Relaxed structures from a DFT study of an ordered monolayer of the phosphonic acid C12H11O3P (R-PO(OH)2 → RPO3H* + ½ H2, R = biphenyl-4-yl) on bare Mo(110)

They can include metastable forms, forms that only their symmetry keeps from distorting, and reference structures, such as a clean host or a free molecule. Many lattices were held, and may come from another functional. Learned potentials proposed many of the starting structures, and made any amorphous part.

A slab (24 C, 20 H, 28 Mo, 6 O and 2 P atoms), relaxed in rev-vdW-DF2 with the first 14 atoms held:
80
Lattice="4.538 10.2683 0 -3.6304 2.5671 0 0 0 36" pbc="T T F"
Mo -1.815 1.284 1
Mo -2.723 3.851 1
Mo 0 3.851 1
Mo -0.908 6.418 1
Mo 1.815 6.418 1
Mo 0.908 8.985 1
Mo 3.63 8.985 1
Mo 0 0 3.223
Mo -0.908 2.567 3.223
Mo -1.815 5.134 3.223
Mo 0.908 5.134 3.223
Mo 0 7.701 3.223
Mo 2.723 7.701 3.223
Mo 1.815 10.268 3.223
Mo -0.002 3.867 5.434
Mo 0.91 8.976 5.424
Mo -2.738 3.846 5.456
Mo -0.906 6.421 5.468
Mo 1.821 6.425 5.472
Mo 3.639 8.981 5.479
Mo 2.723 11.548 5.476
Mo -0.908 2.557 7.546
Mo 0.89 5.138 7.613
Mo -1.841 5.167 7.596
Mo 2.756 7.686 7.553
Mo 1.809 10.244 7.591
Mo 0.017 7.698 7.693
Mo 4.531 10.256 7.781
O -2.085 2.53 9.481
O 2.983 10.282 9.559
O 0.888 4.955 9.863
O -0.166 7.6 9.894
H -0.583 4.958 10.033
O -1.536 5.354 9.952
P -1.63 1.33 10.364
H 0.521 1.842 10.415
P -1.436 6.941 10.397
O -0.245 1.703 11.035
H 0.775 9.683 11.198
C 1.863 11.462 11.803
C 0.917 10.441 11.976
H 0.04 3.87 12.218
C -1.466 6.84 12.18
H 0.646 7.208 12.481
H -1.812 2.991 12.658
C -2.526 2.177 12.794
C 0.958 3.918 12.805
C -0.301 6.932 12.956
C 0.164 10.393 13.153
H 3.065 7.023 13.286
C 1.263 12.387 13.959
C 0.924 3.615 14.159
C 0.34 11.347 14.171
C -0.342 6.629 14.316
H -0.036 3.365 14.618
H -3.108 2.864 14.739
C -1.537 6.215 14.941
H 0.591 6.657 14.885
C 3.302 8.679 15.485
H -0.228 9.086 15.567
H 3.032 10.813 15.719
C 3.113 7.429 16.1
H 0.27 2.017 16.169
C 2.951 9.836 16.205
C -1.561 5.784 16.357
C -2.568 4.926 16.838
H 0.226 6.867 16.928
C -0.561 6.188 17.258
C 2.639 7.344 17.41
C 2.467 9.751 17.508
H 2.536 6.362 17.879
H 2.178 10.662 18.039
C 2.325 8.504 18.123
C -2.566 4.478 18.157
H 0.275 1.234 18.496
C -0.557 5.741 18.578
C -1.557 4.881 19.036
H 1.956 8.436 19.149
H 0.237 6.067 19.255
H -1.549 4.525 20.068

A slab (12 C, 10 H, 16 Mo, 3 O and 1 P atoms), relaxed in rev-vdW-DF2 with the first 8 atoms held:
42
Lattice="5.4456 0 0 -1.8152 5.1342 0 0 0 36" pbc="T T F"
Mo 0.908 1.284 1
Mo 3.63 1.284 1
Mo 0 3.851 1
Mo 2.723 3.851 1
Mo 0 0 3.223
Mo 2.723 0 3.223
Mo -0.908 2.567 3.223
Mo 1.815 2.567 3.223
Mo 0.908 1.282 5.444
Mo 3.629 1.283 5.454
Mo -0.002 3.851 5.466
Mo 2.723 3.853 5.459
Mo -0.022 0.066 7.588
Mo 1.827 2.513 7.579
Mo -0.908 2.568 7.649
Mo 0.925 5.126 7.664
O 4.035 3.944 9.42
O 1.463 3.78 9.463
H 2.962 1.544 10.083
P 2.777 3.647 10.281
O 2.878 2.177 10.872
H 1.071 0.428 11.164
C 2.783 4.721 11.698
C 0.254 0.431 11.888
H 0.84 4.111 12.457
C 1.712 4.755 12.604
C 0.293 1.287 12.982
H 1.156 1.943 13.112
C 3.568 0.493 13.689
C 4.673 1.339 13.893
H 2.741 0.499 14.404
H 2.81 3.177 14.596
C -0.726 2.271 15.043
C 3.659 3.157 15.283
H 1.202 1.594 15.748
C 0.377 2.291 15.911
C 3.703 4.045 16.358
H 2.881 4.747 16.512
C 0.41 3.16 17.001
C -0.648 4.044 17.226
H 1.267 3.144 17.678
H -0.619 4.735 18.072
